First-principles data

formula & system & functional & remark & result \\
\hline
Ge-doped polar orthorhombic ZrO$_{2}$ (Pca2₁) with Ge on 6.25% of cation sites & (111) film, ε$_{xx}$ = ε$_{yy}$ = +2%, single SQS cell (Zr$_{30}$Ge$_{2}$O$_{64}$) & r2SCAN+rVV10 & the polar phase is strongly distorted & volume per cation site 34.47 Å³; mean polar displacement of the anions from their fluorite sites 0.198 Å; mean in-plane stress (positive if tensile) 4.3 GPa \\
vacancy-compensated Cr-doped Pca2₁ ZrO$_{2}$, Cr on 6.25% of cation sites and vacancies on 1.56% of O sites & stress-free, one Zr$_{30}$Cr$_{2}$O$_{63}$ SQS, homogeneous ferroelectric reversal, oxygen shifting across the cation planes via the Pbcm phase & r2SCAN+rVV10 & - & volume per cation site (at the transition state) 32.72 Å³; calculated band gap (at the transition state) 1.83 eV \\
polar orthorhombic (Pca21) ZrO$_{2}$ with Lu on 6.25% of the cation sites and Ta on 6.25% of the cation sites & zero external stress, single Zr$_{28}$Lu$_{2}$Ta$_{2}$O$_{64}$ SQS cell, lowest-lying free (unconstrained) switching path found, 32-f.u. cell & r2SCAN+rVV10 & - & volume per cation site (at the transition state) 33.97 Å³; calculated band gap (at the transition state) 4.28 eV \\
vacancy-compensated La-doped Pca2₁ Hf$_{0.5}$Zr$_{0.5}$O$_{2}$, La on 6.25% of cation sites and vacancies on 1.56% of O sites & 0% biaxially strained (111) film, disorder represented by a single Hf$_{15}$Zr$_{15}$La$_{2}$O$_{63}$ SQS, concerted polarization flip along the tetragonal pathway & r2SCAN+rVV10 & the tetragonal structure is distorted & volume per cation site (at the transition state) 34.24 Å³; calculated band gap (at the transition state) 4.44 eV \\
polar orthorhombic (Pca21) HfO2 with Ti on 6.25% of the cation sites & (111) film at -1% biaxial strain, one quasi-random Hf30Ti2O64 cell, uniform polarization reversal with oxygen crossing the cation planes, through Pbcm & r2SCAN+rVV10 & - & volume per cation site (at the transition state) 31.91 Å³; calculated band gap (at the transition state) 3.54 eV \\
zinc-blende-type ZnO alloyed with Li and In at cation fractions of 8.33% and 8.33%, respectively & relaxed lattice parameters and positions (zero stress), one Zn$_{40}$Li$_{4}$In$_{4}$O$_{48}$ SQS, no configurational averaging & r2SCAN+rVV10 & - & volume per cation site 23.73 Å³ \\
polar orthorhombic (space group No. 29) Hf$_{0.5}$Zr$_{0.5}$O$_{2}$ co-substituted with La (6.25% of cation sites) and Si (3.12% of cation sites) plus compensating O-site vacancies (1.56% of O sites) & zero external stress, single Zr$_{15}$Hf$_{14}$La$_{2}$SiO$_{63}$ SQS cell, lowest-lying free (unconstrained) switching path found, 32-f.u. cell & r2SCAN+rVV10 & - & volume per cation site (at the transition state) 34.49 Å³; calculated band gap (at the transition state) 4.26 eV \\
Gd-doped antipolar orthorhombic Pbca ZrO$_{2}$ with 12.5% Gd on the cation sites and 3.12% charge-compensating O vacancies on the O sites & relaxed lattice parameters and positions (zero stress), one Zr$_{28}$Gd$_{4}$O$_{62}$ SQS, no configurational averaging & r2SCAN+rVV10 & - & volume per cation site 34.66 Å³ \\
w-AlN with 18.8% Ge and 6.25% compensating vacancies on the cation sublattice & relaxed lattice parameters and positions (zero stress), one Al$_{36}$Ge$_{9}$N$_{48}$ SQS, no configurational averaging & r2SCAN+rVV10 & - & volume per cation site 20.99 Å³; c/a ratio 1.606; mean internal parameter u 0.3829 \\
cation-deficient wurtzite AlN with 2.08% of cation sites vacant to compensate O on 6.25% of anion sites & unstressed, Al$_{47}$N$_{45}$O$_{3}$ simulation cell, polarization switching of 48 f.u. along the lowest unconstrained path identified & r2SCAN+rVV10 & - & volume per cation site (at the transition state) 21.09 Å³; c/a ratio (at the transition state) 1.611; calculated band gap (at the transition state) 4.08 eV \\
La+P co-substituted HfO$_{2}$ with the tetragonal P42/nmc structure (cation-site fractions: 9.38% La, 9.38% P) & relaxed lattice parameters and positions (zero stress), one Hf$_{26}$La$_{3}$P$_{3}$O$_{64}$ SQS, no configurational averaging & r2SCAN+rVV10 & the tetragonal cell is distorted, and is tetragonal only on average & volume per cation site 34.22 Å³ \\
vacancy-compensated Ca-doped Pca2₁ ZrO$_{2}$, Ca on 3.12% of cation sites and vacancies on 1.56% of O sites & ε$_{xx}$ = ε$_{yy}$ = -1% referred to the polar phase's (111) plane, this phase's own lowest-energy orientation, one SQS realization, Zr$_{31}$CaO$_{63}$ & r2SCAN+rVV10 & - & volume per cation site 33.70 Å³; mean in-plane stress (positive if tensile) -3.6 GPa \\
Sn-doped polar orthorhombic ZrO$_{2}$ (Pca2₁) with Sn on 18.8% of cation sites & no applied stress, Zr$_{26}$Sn$_{6}$O$_{64}$ quasirandom supercell (one configuration), homogeneous reversal via polar-spacer layer interchange & r2SCAN+rVV10 & - & volume per cation site (at the transition state) 35.95 Å³; calculated band gap (at the transition state) 4.51 eV \\
polar orthorhombic (Pca21) ZrO$_{2}$ with Ga on 3.12% of the cation sites and Ta on 3.12% of the cation sites & zero external stress, single Zr$_{30}$GaTaO$_{64}$ SQS cell, lowest-lying free (unconstrained) switching path found, 32-f.u. cell & r2SCAN+rVV10 & - & volume per cation site (at the transition state) 33.82 Å³; calculated band gap (at the transition state) 4.40 eV \\
tetragonal (P42/nmc) ZrO2 with Al on 3.12% of the cation sites and Ta on 3.12% of the cation sites & stress-free, one quasi-random Zr30AlTaO64 cell & r2SCAN+rVV10 & - & volume per cation site 33.46 Å³ \\
polar orthorhombic (Pca21) ZrO$_{2}$ with Ca on 3.12% of the cation sites and Mo on 3.12% of the cation sites & stress-free, one Zr$_{30}$CaMoO$_{64}$ SQS, homogeneous ferroelectric reversal, oxygen shifting across the cation planes via the Pbcm phase & r2SCAN+rVV10 & - & volume per cation site (at the transition state) 33.15 Å³; calculated band gap (at the transition state) 2.18 eV \\